Calculated properties

Ruthenium-99 Mössbauer spectra of Ru5ZnAl6 (#71) was studied in r2SCAN meta-GGA, where its mean isomer shift against Ru metal equals -0.45 mm/s.

Within r2SCAN meta-GGA, ruthenium-99 Mössbauer spectra of Ba4Ru3PoO12 (#12) is found to have a mean isomer shift against Ru metal of -0.27 mm/s.

Within r2SCAN meta-GGA, ruthenium-99 Mössbauer spectra of Zr5Ru3 (#123) is found to have a mean isomer shift against Ru metal of -0.06 mm/s.

Within r2SCAN meta-GGA, the 99Ru Mössbauer spectrum of Y6Ru5Rh (Immm) is found to have a mean isomer shift against Ru metal of -0.20 mm/s.

Ruthenium-99 Mössbauer spectra of WRu3 (#187) was studied in r2SCAN meta-GGA, where its mean isomer shift against Ru metal equals 0.01 mm/s.

The 99Ru Mössbauer spectrum of Ti3Ru4Al (Pmmm) was studied in r2SCAN meta-GGA, where its mean isomer shift against Ru metal equals -0.09 mm/s.

Within r2SCAN meta-GGA, ruthenium-99 Mössbauer spectra of ZrRu6Ga5 (#65) is found to have a mean isomer shift against Ru metal of -0.53 mm/s.

Within r2SCAN meta-GGA, the 99Ru Mössbauer spectrum of Sc5MgRu6 (Immm) is found to have a mean isomer shift against Ru metal of -0.17 mm/s.

Ruthenium-99 Mössbauer spectra of Tb5Ru19P12 (#189) was studied in r2SCAN meta-GGA, where its mean isomer shift against Ru metal equals -0.39 mm/s.

Ruthenium-99 Mössbauer spectra of Sc2Ru3Ga2 (#12) was studied in r2SCAN meta-GGA, where its mean isomer shift against Ru metal equals -0.31 mm/s.

Ruthenium-99 Mössbauer spectra of Sc6Ru7Ga16 (#225) was studied in r2SCAN meta-GGA, where its mean isomer shift against Ru metal equals -0.35 mm/s.

Within r2SCAN meta-GGA, ruthenium-99 Mössbauer spectra of Zr2CoRu5B2 (#127) is found to have a mean isomer shift against Ru metal of -0.16 mm/s.

Ruthenium-99 Mössbauer spectra of La3Ru2In2 (#62) was studied in r2SCAN meta-GGA, where its mean isomer shift against Ru metal equals -0.39 mm/s.

Ruthenium-99 Mössbauer spectra of NaRu2(P2O7)2 (#2) was studied in r2SCAN meta-GGA, where its mean isomer shift against Ru metal equals -0.50 mm/s.

Within r2SCAN meta-GGA, ruthenium-99 Mössbauer spectra of Nb2Ru3Zn (#65) is found to have a mean isomer shift against Ru metal of -0.16 mm/s.

The 99Ru Mössbauer spectrum of Nb4NiRu5 (C2/m) was studied in r2SCAN meta-GGA, where its mean isomer shift against Ru metal equals 0.00 mm/s.

The 99Ru Mössbauer spectrum of NiRuGe (Cm) was studied in r2SCAN meta-GGA, where its mean isomer shift against Ru metal equals -0.50 mm/s.

The 99Ru Mössbauer spectrum of ZrTi2Ru3 (P4/mmm) was studied in r2SCAN meta-GGA, where its mean isomer shift against Ru metal equals 0.00 mm/s.

Ruthenium-99 Mössbauer spectra of Zr2Ru5GeB2 (#127) was studied in r2SCAN meta-GGA, where its mean isomer shift against Ru metal equals -0.28 mm/s.

Ruthenium-99 Mössbauer spectra of Ru5PdAl6 (#71) was studied in r2SCAN meta-GGA, where its mean isomer shift against Ru metal equals -0.43 mm/s.

Ruthenium-99 Mössbauer spectra of VMn3Ru4 (#47) was studied in r2SCAN meta-GGA, where its mean isomer shift against Ru metal equals -0.07 mm/s.

Within r2SCAN meta-GGA, ruthenium-99 Mössbauer spectra of TiTa5Ru6 (#71) is found to have a mean isomer shift against Ru metal of 0.01 mm/s.

Within r2SCAN meta-GGA, ruthenium-99 Mössbauer spectra of Nb3Ru2Ir (#65) is found to have a mean isomer shift against Ru metal of 0.06 mm/s.

Within r2SCAN meta-GGA, the 99Ru Mössbauer spectrum of Zr2Ru5InSi2 (P4/mbm) is found to have a mean isomer shift against Ru metal of -0.40 mm/s.

Within r2SCAN meta-GGA, the 99Ru Mössbauer spectrum of MgRuGa (Amm2) is found to have a mean isomer shift against Ru metal of -0.59 mm/s.

The 99Ru Mössbauer spectrum of Ca2Ru2O7 (Ima2) was studied in r2SCAN meta-GGA, where its mean isomer shift against Ru metal equals 0.08 mm/s.

Within r2SCAN meta-GGA, ruthenium-99 Mössbauer spectra of ScRuGe2 (#55) is found to have a mean isomer shift against Ru metal of -0.42 mm/s.

Within r2SCAN meta-GGA, ruthenium-99 Mössbauer spectra of YZr5Ru6 (#65) is found to have a mean isomer shift against Ru metal of -0.07 mm/s.

Ruthenium-99 Mössbauer spectra of HfZr2Ru5Si2 (#127) was studied in r2SCAN meta-GGA, where its mean isomer shift against Ru metal equals -0.26 mm/s.

Within r2SCAN meta-GGA, ruthenium-99 Mössbauer spectra of ZrRu3Ga2 (#164) is found to have a mean isomer shift against Ru metal of -0.48 mm/s.

Within r2SCAN meta-GGA, the 99Ru Mössbauer spectrum of Hf3Nb3Ru10B4 (Amm2) is found to have a mean isomer shift against Ru metal of -0.13 mm/s.

Within r2SCAN meta-GGA, ruthenium-99 Mössbauer spectra of ScZr2Ru2 (#63) is found to have a mean isomer shift against Ru metal of -0.05 mm/s.